{"compound": "gaseous MoCl4I", "method": "ωB97M-V//ωB97X-D3(BJ)", "ground-state spin degeneracy 2S+1": 2}
{"compound": "gaseous Ta(NH2)⁺", "system": "cation of: amidotantalum", "method": "ωB97M-V//ωB97X-D3(BJ)", "remark": "a ground state's spin is unsure", "spin degeneracy of the electronic ground state": 4}
{"compound": "gaseous Mn(O2CH)", "system": "name: (formato)manganese", "method": "ωB97M-V//ωB97X-D3(BJ)", "spin degeneracy of the electronic ground state": 7}
{"compound": "gaseous Rh(SiH3)(CO)2", "system": "name: dicarbonyl(silyl)rhodium", "method": "ωB97M-V//ωB97X-D3(BJ)", "spin degeneracy of the electronic ground state": 1}
{"compound": "gaseous Nb(NtBu)(NEt2)⁺", "system": "rearranged, cation of: (tert-butylimido)(diethylamido)niobium", "method": "ωB97M-V//ωB97X-D3(BJ)", "spin degeneracy of the electronic ground state": 2}
{"compound": "gaseous CHI2⁺", "system": "cation of: diiodomethyl radical", "method": "ωB97M-V//ωB97X-D3(BJ)", "spin degeneracy of the electronic ground state": 1}
{"compound": "gaseous SBr", "method": "ωB97M-V//PBE0-D3(BJ)", "ground-spin-state multiplicity": 2}
{"compound": "gaseous Al(dmae)", "system": "name: (2-dimethylaminoethoxo)aluminium", "method": "ωB97M-V//ωB97X-D3(BJ)", "spin degeneracy of the electronic ground state": 1}
{"compound": "gaseous Bi(OH)⁺", "system": "cation of: hydroxobismuth", "method": "ωB97M-V//ωB97X-D3(BJ)", "spin degeneracy of the electronic ground state": 2}
{"compound": "gaseous SnMe⁻", "system": "anion of: methyltin", "method": "ωB97M-V//ωB97X-D3(BJ)", "spin degeneracy of the electronic ground state": 3}
{"compound": "gaseous Ir(Me-amd)2⁺", "system": "cation of: bis(N,N'-dimethylacetamidinato)iridium", "method": "ωB97M-V//ωB97X-D3(BJ)", "remark": "a ground state's spin is unsure", "spin degeneracy of the electronic ground state": 1}
{"compound": "gaseous TeCl⁻", "system": "anion of: tellurium monochloride", "method": "ωB97M-V//ωB97X-D3(BJ)", "spin degeneracy of the electronic ground state": 1}
{"compound": "gaseous Pt(OH)2⁺", "system": "cation of: dihydroxoplatinum", "method": "ωB97M-V//ωB97X-D3(BJ)", "remark": "a ground state's spin is unsure", "spin degeneracy of the electronic ground state": 2}
{"compound": "gaseous Ni(OH)(acac)", "system": "name: (acetylacetonato)(hydroxo)nickel", "method": "ωB97M-V//ωB97X-D3(BJ)", "spin degeneracy of the electronic ground state": 3}
{"compound": "gaseous GaS⁺", "system": "cation of: gallium monosulfide", "method": "ωB97M-V//ωB97X-D3(BJ)", "spin degeneracy of the electronic ground state": 3}
{"compound": "gaseous MoCl(OiPr)4", "method": "ωB97M-V//PBE0-D3(BJ)", "ground-spin-state multiplicity": 2}